- hafnium monoboride (HfB) [Cmcm]: r2SCAN average partial charge on hafnium by Bader partitioning 1.36 e, average partial charge on boron by Bader partitioning -1.36 e
- LaRh3C [Pm-3m]: r2SCAN average partial charge on lanthanum by Bader partitioning 1.47 e, average partial charge on rhodium by Bader partitioning -0.22 e, average partial charge on carbon by Bader partitioning -0.82 e
- Cu2Si [Cmcm]: r2SCAN average partial charge on copper by Bader partitioning -0.02 e, average partial charge on silicon by Bader partitioning 0.04 e
- CaPdAl [Pnma]: r2SCAN average partial charge on calcium by Bader partitioning 1.35 e, average partial charge on palladium by Bader partitioning -2.28 e, average partial charge on aluminum by Bader partitioning 0.93 e